Simulation summary

gaseous SiFBr, name: bromofluorosilylene | G0W0@ωB97X-D3(BJ)//ωB97X-D3(BJ) | IE of occupied level 1, numbered from the top with degenerate levels merged 10.3 eV | IE of occupied level 2, numbered from the top with degenerate levels merged 11.4 eV | IE of occupied level 3, numbered from the top with degenerate levels merged 11.5 eV | IE of occupied level 4, numbered from the top with degenerate levels merged 14.6 eV | IE of occupied level 5, numbered from the top with degenerate levels merged 16.4 eV | IE of occupied level 6, numbered from the top with degenerate levels merged 18.8 eV
gaseous MoO, name: molybdenum monoxide | G0W0@ωB97X-D3(BJ)//ωB97X-D3(BJ) (remark: not checked against measurements) | IE of occupied level 1, numbered from the top with degenerate levels merged 7.4 eV | IE of occupied level 2, numbered from the top with degenerate levels merged 8.0 eV | IE of occupied level 3, numbered from the top with degenerate levels merged 9.6 eV | IE of occupied level 4, numbered from the top with degenerate levels merged 11.8 eV | IE of occupied level 5, numbered from the top with degenerate levels merged 12.4 eV | IE of occupied level 6, numbered from the top with degenerate levels merged 12.4 eV
gaseous MgH(vinyl), name: hydrido(vinyl)magnesium | G0W0@ωB97X-D3(BJ)//ωB97X-D3(BJ) | IE of occupied level 1, numbered from the top with degenerate levels merged 9.5 eV
gaseous RuCp, name: (cyclopentadienyl)ruthenium | G0W0@ωB97X-D3(BJ)//ωB97X-D3(BJ) (remark: not checked against measurements) | IE of occupied level 1, numbered from the top with degenerate levels merged 5.6 eV | IE of occupied level 2, numbered from the top with degenerate levels merged 6.7 eV | IE of occupied level 3, numbered from the top with degenerate levels merged 7.1 eV | IE of occupied level 4, numbered from the top with degenerate levels merged 7.3 eV | IE of occupied level 5, numbered from the top with degenerate levels merged 7.6 eV | IE of occupied level 6, numbered from the top with degenerate levels merged 9.2 eV
gaseous Mg(thd), name: (2,2,6,6-tetramethyl-3,5-heptanedionato)magnesium | G0W0@ωB97X-D3(BJ)//ωB97X-D3(BJ) (remark: not checked against measurements) | IE of occupied level 1, numbered from the top with degenerate levels merged 6.4 eV | IE of occupied level 2, numbered from the top with degenerate levels merged 8.7 eV | IE of occupied level 3, numbered from the top with degenerate levels merged 9.6 eV | IE of occupied level 4, numbered from the top with degenerate levels merged 10.9 eV | IE of occupied level 5, numbered from the top with degenerate levels merged 11.8 eV | IE of occupied level 6, numbered from the top with degenerate levels merged 11.9 eV
gaseous ZrEt4, name: tetraethylzirconium | G0W0@ωB97X-D3(BJ)//ωB97X-D3(BJ) (remark: not checked against measurements) | IE of occupied level 1, numbered from the top with degenerate levels merged 8.9 eV | IE of occupied level 2, numbered from the top with degenerate levels merged 12.3 eV | IE of occupied level 3, numbered from the top with degenerate levels merged 12.7 eV | IE of occupied level 4, numbered from the top with degenerate levels merged 14.2 eV | IE of occupied level 5, numbered from the top with degenerate levels merged 14.6 eV | IE of occupied level 6, numbered from the top with degenerate levels merged 15.0 eV
gaseous Zn(SiH3), name: (silyl)zinc | G0W0@ωB97X-D3(BJ)//ωB97X-D3(BJ) (remark: not checked against measurements) | IE of occupied level 1, numbered from the top with degenerate levels merged 7.1 eV | IE of occupied level 2, numbered from the top with degenerate levels merged 10.1 eV | IE of occupied level 3, numbered from the top with degenerate levels merged 11.0 eV | IE of occupied level 4, numbered from the top with degenerate levels merged 12.4 eV | IE of occupied level 5, numbered from the top with degenerate levels merged 16.8 eV | IE of occupied level 6, numbered from the top with degenerate levels merged 17.0 eV